DFT results

1T-TiSe2, substitutional Sc impurity at the Ti site (ScTi), -3.6% (0001) epitaxial strain, dopant fraction 1/9
functional: DFT (LDA)
remark: doubtful: it includes the strain energy of another functional's geometry
substitutional energy: -0.22 eV

CdTi2SnO6 [R3], V substituting for Sn, 1 in 4
functional: DFT (PBEsol)
substitutional energy: -1.00 eV

Al4Sb3As [P-43m, no. 215], substitutional Zn impurity at the Al site (ZnAl), substituted fraction x = 1/16
functional: revPBE+D3(BJ)
remark: doubtful
substitutional energy: 0.66 eV

MgGeP2 [Pna2_1, no. 33], substitutional Si impurity at the Ge site (SiGe), substituted fraction x = 1/8
functional: MACE-MPA-0+D3(BJ) (machine-learned potential)
substitutional energy: -0.54 eV

MgCdZnO3 [Imm2], Sb substituting for Cd, 1 in 5
functional: DFT (PBE)
substitutional energy: 1.08 eV

ZrTaTe4 [P-3m1], Sb substituting for Ta, 1 in 4
functional: PET-OMat-S (machine-learned potential)
remark: doubtful: it includes the strain energy of another functional's geometry
substitutional energy: 1.08 eV

lautite (CuAsS) [Pnma, no. 62], substitutional Sb impurity at the As site (SbAs), substituted fraction x = 1/8
functional: PET-OMat-S (machine-learned potential)
substitutional energy: 0.13 eV

GaAlW2B2 [C2, no. 5], substitutional Ge impurity at the Al site (GeAl), substituted fraction x = 1/5
functional: DFT (PBEsol)
remark: doubtful: it includes the strain energy of another functional's geometry
substitutional energy: 1.03 eV

LiMoC2 [R-3m], W substituting for Mo, 1 in 7
functional: SevenNet-0 (machine-learned potential)
substitutional energy: 0.17 eV

Al3GaMg2O8 [C2/m, no. 12], substitutional In impurity at the Mg site (InMg), substituted fraction x = 1/4
functional: SevenNet-0 (machine-learned potential)
substitutional energy: 5.39 eV

ZnCdS2 [P-4m2, no. 115], substitutional Au impurity at the Cd site (AuCd), substituted fraction x = 1/8
functional: DFT (PBEsol)
substitutional energy: 2.19 eV

FeNi3 [I4/mmm, no. 139], substitutional Mo impurity at the Fe site (MoFe), substituted fraction x = 1/8
functional: MACE-MPA-0 (machine-learned potential)
substitutional energy: 0.27 eV

GaS, substitutional In impurity at the Ga site (InGa) in a sheet, substituted fraction x = 1/18
functional: DFT (LDA)
remark: doubtful: it includes the strain energy of another functional's geometry
substitutional energy: 0.39 eV

TlCa2Li [Fm-3m, no. 225], substitutional Ge impurity at the Tl site (GeTl), substituted fraction x = 1/8
functional: DFT (r2SCAN)
remark: doubtful: it includes the strain energy of another functional's geometry
substitutional energy: -0.41 eV

beta-Si3N4, substitutional C impurity at the N site (CN) (site 2 of 2), substituted fraction x = 1/16
functional: DFT (PBE)
remark: doubtful: it includes the strain energy of another functional's geometry
substitutional energy: 3.39 eV

CuPt-ordered InGaAs2 [R3m], Mg substituting for In, 1 in 7
functional: DFT (PBEsol)
remark: doubtful
substitutional energy: 0.10 eV

Ge6Si [Cm, no. 8], substitutional As impurity at the Si site (AsSi) (site 2 of 2), substituted fraction x = 1/6
functional: optB88-vdW
remark: doubtful: it includes the strain energy of another functional's geometry
substitutional energy: 0.14 eV

Li3TlTe3 [Pm-3m], Cd substituting for Tl, 1 in 4
functional: DFT (PBEsol)
remark: doubtful
substitutional energy: -0.16 eV

Co2NiS4 [I4_1/amd, no. 141], substitutional Pb impurity at the Co site (PbCo), substituted fraction x = 1/8
functional: DFT (r2SCAN)
substitutional energy: 2.48 eV

B11 TiAu [P4/nmm], Zr substituting for Ti, 1 in 16
functional: DFT (PBE)
substitutional energy: -0.06 eV

GeSi7 [Pm, no. 6], substitutional B impurity at the Si site (BSi) (site 1 of 7), substituted fraction x = 1/28
functional: AM05
remark: doubtful: it includes the strain energy of another functional's geometry
substitutional energy: 0.69 eV

rock-salt ThN [Fm-3m, no. 225], substitutional S impurity at the N site (SN), substituted fraction x = 1/16
functional: PBEsol+SOC
remark: doubtful: it includes the strain energy of another functional's geometry
substitutional energy: 0.20 eV

Ti2SrBaO6 [P4mm, no. 99], substitutional N impurity at the O site (NO) (site 2 of 4), substituted fraction x = 1/24
functional: SevenNet-0 (machine-learned potential)
substitutional energy: 4.59 eV

Al2Sc2Y3N7 [R3m, no. 160], substitutional O impurity at the N site (ON) (site 2 of 7), substituted fraction x = 1/21
functional: SevenNet-l3i5 (machine-learned potential)
substitutional energy: -2.88 eV